DFT results

Crystal & Space group & System & Theory & Remark & Result \\
\hline
Ge1 In1 P1 Si1 & #26 & - & r²SCAN+rVV10 & - & formation energy per atom -0.15 eV/atom \\
Ag1 Ge1 Sc1 Se3(01-15) surface & #160 & - & r2SCAN & - & surface energy per unit area 0.36 J m⁻² \\
BC2N & R3m & - & r2SCAN & - & average volume per atom 5.8 Å^3/atom \\
ScMnCo4Al2 & P4/mmm & double counting: fixed, bands: r2scan, kelvin: 600 & r²SCAN+DMFT at 600 K with a fixed double counting, paramagnetic, with an assumed rate for phonons & sensitive to the assumed scattering & Seebeck coefficient S of the paramagnetic phase at T = 600 K from DMFT -31 uV/K \\
Al1 P1 Si1 & #156 & - & Boltzmann equation in r²SCAN+rVV10 & - & off-diagonal fraction κ$_{OD}$/κ$_L$ at 300 K (BTE, r2SCAN) 0.42 %; r2SCAN Boltzmann-transport lattice thermal conductivity anisotropy (highest/lowest direction) at 300 K 1.22; lattice thermal conductivity along the least conductive direction at 300 K (BTE, r2SCAN) 75.72 W m⁻¹ K⁻¹; r2SCAN BTE mode-averaged phonon linewidth normalized by frequency at 300 K 0.32 %; r2SCAN BTE lattice thermal conductivity at 300 K, averaged over x, y and z 86.75 W m⁻¹ K⁻¹; average κ$_{lat}$ (r2SCAN+vdW, 300 K, grain size 20 nm) 12.2 W m⁻¹ K⁻¹ \\
TlYSe2 & R-3m & - & HSE06 & - & computed E$_g$^dir 2.58 eV; computed band-gap energy (incl. SOC) 1.63 eV \\
ordered Cd$_{0.5}$Zn$_{0.5}$Sb$_{1.5}$As$_{0.5}$ & #76 & temperature: 300 & r2SCAN & - & κ$_L$ along c at 300 K (r2SCAN-BTE) 3.24 W m⁻¹ K⁻¹ \\
γ-AlO(OH) & #36 & - & r2SCAN & - & magnetic moment per atom 0.00 μB per atom \\
Mo1 Ta1 & #74 & - & r2SCAN & - & signed spin polarisation of the current (majority +, minority −) 0.00 %; minimum plasma energy ħω_p over all directions 5.62 eV; largest plasma energy ħω_p along any direction 7.06 eV; ρλ product 8.8 10⁻¹⁶ Ω m²; ρλ figure of merit along the optimum axis 7.6 10⁻¹⁶ Ω m²; highest ρλ among the transport axes 11.1 10⁻¹⁶ Ω m² \\
Bi1 Mn1 Ni1 O6 Tl1 & #7 & - & r2SCAN & - & mass per unit volume 9.23 g/cc; energy relative to competing phases 34 meV atom⁻¹; cohesive energy 4.28 eV/atom \\
Zn2BiSb3 & P21/c & - & r²SCAN's bands fitted to HSE06's (with spin-orbit coupling) & - & energy gap E$_g$ of the band structure used, at the HSE06+SOC level 0.57 eV \\
Ga1 Pt1 Ta1 & #194 & - & r2SCAN & - & average volume per atom 15.7 Å^3/atom \\
ordered LiHf$_{0.5}$Ti$_{0.5}$IrGe$_{0.5}$Si$_{0.5}$ & #160 & - & HSE06 & - & computed E$_g$^dir 2.04 eV \\
Mn4 O8 Rb1 & #10 & - & r2SCAN & - & formation energy per atom -2.08 eV/atom \\
Be8 Si3 & #72 & - & r2SCAN & - & mass per unit volume 2.37 g/cc; energy relative to competing phases 370 meV atom⁻¹; cohesive energy 3.67 eV/atom; electronic DOS g(E$_F$) 0.28 per eV per atom \\
BaSr2Hf6N9 & P-31m & - & r2SCAN & - & formation energy per atom -1.70 eV/atom \\
Zn2SnAs2Se & I-4m2 & temperature: 300 & HSE06 & - & c-axis κ$_l$ at T = 300 K obtained by solving the BTE at the HSE06 level 10.16 W m⁻¹ K⁻¹ \\
Ag3Cu8AuO6 & C2/m & temperature: 300 & r²SCAN+U & - & lattice thermal conductivity along the c axis at 300 K (BTE, r2SCAN+U) 1.48 W m⁻¹ K⁻¹ \\
Fe1 Nb1 O8 Ti2 & #38 & - & r²SCAN+U & - & mass per unit volume 4.77 g/cc; energy relative to competing phases 23 meV atom⁻¹ \\
MoBS & P-3m1 & - & r2SCAN & - & formation energy per atom -0.59 eV/atom \\
Ca2 Cd1 Sb2 & #6 & - & r²SCAN+rVV10 & - & magnetic moment per atom 0.00 μB per atom \\
As8 Ba3 Ca1 Ce3 Th1 & #166 & temperature: 600, bands: hse06, carriers: holes, doping: 19 & AMSET without the carriers' screening of phonons (r²SCAN's bands fitted to HSE06's, with spin-orbit coupling) & - & AMSET-predicted Seebeck coefficient α at n$_h$ = 10¹⁹ cm⁻³ and T = 600 K 501 uV/K; p-type PF_max (AMSET, 600 K) 22.3 μW/(cm K²); (S²σ)_max for hole doping along the highest-PF axis (AMSET, T = 600 K) 23.2 μW/(cm K²); p-type power factor anisotropy at 600 K (AMSET, best-axis peak over worst-axis value at the same doping) 1.1; peak p-type ZT at 600 K with an assumed lattice thermal conductivity 0.76 \\
MnFeRu2Ga2 & P-3m1 & (11-20) surface & r2SCAN & - & surface energy per unit area 1.86 J m⁻² \\
Cu2BeGe2Si3As8 & P-4 & - & HSE06 & - & formation energy per atom -0.12 eV/atom \\